When the reaction O-H* + Ru(tmm)(CO)3 → O-Ru(CO)3(tmm·H)* (Ru(tmm)(CO)3 = tricarbonyl(trimethylenemethane)ruthenium) at a full inhibitor layer of benzotriazole (bound by benzotriazole + OH* → C6H4N3* + H2O; 2.1 per nm²), less one molecule per cell, on amorphous SiO2 with 4.1 OH per nm² (1.45 nm² cell, gas at 10 Pa) is calculated with transition-state theory on r2SCAN+rVV10 (remark: not checked against measurements; a lower path may exist; one patch of a glass that a learned potential made; the reference layer relaxed to a lower form; the slab has a lower form; with estimated vibrations), the Arrhenius activation energy of the reaction from the adsorbed state (250 °C) is 1.48 eV, the log10 of the prefactor of the reaction from the adsorbed state in s⁻¹ (250 °C) is 13.0, the log10 of the rate constant of the reaction from the adsorbed state in s⁻¹ (250 °C) is -1.3, the log10 of the reverse rate constant in s⁻¹ (250 °C) is -0.6 and the log10 of the forward rate per site in s⁻¹, ignoring the reverse reaction (250 °C) is -8.7.
We ran transition-state theory on optB88-vdW//r2SCAN+rVV10 on the reaction SiH(NMe2)3 → Si(NMe2)3* + H* (SiH(NMe2)3 = tris(dimethylamino)silane) at a full inhibitor layer of butanethiol (bound by BuSH → C4H9* + S* + ½ H2; 2.7 per nm²) on pristine W(110) (10 Pa gas pressure, 1.48 nm² cell) (remark: not checked against measurements; with estimated vibrations) and found that its Arrhenius activation energy of the reaction from the adsorbed state (250 °C) is 1.67 eV, its log10 of the rate constant of the reaction from the adsorbed state in s⁻¹ (250 °C) is -5.8, its log10 of the reverse rate constant in s⁻¹ (250 °C) is -1.8 and its log10 of the reaction probability per collision (250 °C) is -14.7.
When the reaction [C6H5N]H* + TiCl4 → [C6H5N]TiCl3* + HCl at a full inhibitor layer of aniline (bound by aniline → C6H6N* + ½ H2; 4.5 per nm²), less one molecule per cell, on bare TiN(100) surface (10 Pa gas pressure, 1.78 nm² cell) is calculated with transition-state theory on optB88-vdW//r2SCAN+rVV10 (remark: not checked against measurements; a lower path may exist; from a constrained structure, not a true saddle; the top may be a constrained point on the way into the layer; with estimated vibrations), the Arrhenius activation energy of the reaction from the adsorbed state (250 °C) is 2.38 eV, the log10 of the rate constant of the reaction from the adsorbed state in s⁻¹ (250 °C) is -9.4 and the log10 of the reaction probability per collision (250 °C) is -3.3.
We ran transition-state theory on optB88-vdW//r2SCAN+rVV10 on the reaction MoO2Br2 → MoO2Br* + Br* at a full inhibitor layer of (dimethylamino)trimethylsilane (bound by SiMe3(NMe2) → SiC5H14N* + ½ H2; 2.0 per nm²) on pristine Mo(110) (10 Pa gas pressure, 1.54 nm² cell) (remark: not checked against measurements; its electronic state is in doubt; other bonds change too; the inhibitors move aside, over an unknown barrier; with estimated vibrations) and found that its Arrhenius activation energy of the reaction from the adsorbed state (400 °C) is 0.73 eV, its log10 of the rate constant of the reaction from the adsorbed state in s⁻¹ (400 °C) is 7.7, its log10 of the reverse rate constant in s⁻¹ (400 °C) is 7.8 and its log10 of the forward rate per site in s⁻¹, ignoring the reverse reaction (400 °C) is 4.1.